## InGaZnO4 in P2/m, #10, W-Li pair (W_In–Li_Zn), Ga and Zn ordered in rows, charge 0, spin 1, on the In site with 6 O at a mean 2.19 Å, about C1 symmetry, nucleus: In with 6 O at 2.14 to 2.24 Å, 3.35 Å from the atom with the most spin
hybrid DFT (HSE06) results
remark: sensitive to the k-mesh
quadrupole coupling eQVzz/h of ¹¹⁵In: 158 MHz
field-gradient asymmetry η: 0.67
net spin on the atom (in its Voronoi cell): 0.017 electrons
net s spin on the atom (in its PAW sphere): 0.016 electrons
net p spin on the atom (in its PAW sphere): 0.004 electrons
net d spin on the atom (in its PAW sphere): 0.001 electrons

## amorphous HfO2 with 6.7 OH per nm², S atom (bonded to O and 2 Cl) of intact adsorbed SOCl2, coverage 0.84 per nm²
r²SCAN ΔSCF on r²SCAN+rVV10 geometries results
remark: not checked against measurements; one small patch, and a learned potential made the glass; at best metastable, as a reacted form is lower
initial-state part of the S 2p3/2 shift (relative to S bonded to O and 2 Cl in gaseous SOCl2): -0.05 eV

## ordered GeSe0.75S0.25 in P-1, #2, I substitutional on Se, an ordered alloy, on the 2i site with 3 Ge neighbours at a mean 2.57 Å, in the growth that favours it most, with chemical potentials relative to the elements of -1.06 eV for I and -0.48 eV for Se
r²SCAN+rVV10 with HSE06 band edges results
remark: not checked against measurements
formation energy with Fermi level at valence band top (charge +1): 0.83 eV
formation energy with Fermi level at valence band top (charge -1): 3.39 eV
formation energy with Fermi level in mid gap: 1.56 eV

## ZnO, Au substitutional on Zn, net spin 0 μB at charge +1 and 1 μB at charge 0
HISS + one-dimensional multiphonon theory with HSE06 coupling results
remark: a lower electronic state was found; one vibration describes it poorly; other routes probably dominate; such values missed their lab check badly, and real capture can be far faster
direct multiphonon capture cross-section at 300 K (electron capture at charge +1): 1.9e-14 cm²

## zinc-blende InP in F-43m, interstitial H, charge 0, spin 1/2, about C3v symmetry, nucleus: P with 1 H at 1.46 Å and 3 In at 2.57 Å, 3.02 Å from the atom with the most spin
hybrid DFT (HSE06) results
remark: this charge is never the stable one; the isotropic part lacks core polarization
principal ³¹P hyperfine value (smallest in size): 253 MHz
principal ³¹P hyperfine value (middle in size): 301 MHz
principal ³¹P hyperfine value (largest in size): 301 MHz

## reaction Si2H6* → SiH3SiH2* + H* on Si-terminated MnP-type RhSi(011) (axes b < a < c) precovered with 4.4 PF3 per nm², 1.58 nm² cell
optB88-vdW//rev-vdW-DF2 results
remark: the same calculation in rev-vdW-DF2 missed its lab check on clean surfaces' barriers; the clean surface was searched harder than the layer; it binds differently on the clean surface
energy of the transition state less that on the clean surface, both relative to the gas: 0.42 eV

## MoP in P-6m2, #187, Ag solute, rich limits set by the pure elements or spontaneous vacancies, ignoring other compounds
RPBE on r²SCAN geometries results
remark: the same calculation in r2SCAN missed its lab check
equilibrium activation energy of diffusion by P vacancies, from its most stable site (Mo-rich): 3.16 eV
equilibrium activation energy of diffusion by P vacancies, from its most stable site (P-rich): 6.34 eV

## cleavage of the Al–As bond by HCl in water for the Al(OH)2(H2O)-AsH2 cluster model of AlAs, 3 further explicit waters, etchant at 1 mol/L, its parts already together, direct path with no adduct
B3LYP-D4/C-PCM results
remark: this method missed its lab check; the metal has fewer neighbors than in many solids, so may react far more easily than its film; the metal may hold too few waters; ωB97M-V's barriers on metals are below measured ones
Gibbs energy rise at 25 °C (between the two points that set ωB97M-V's barrier): 46.4 kJ/mol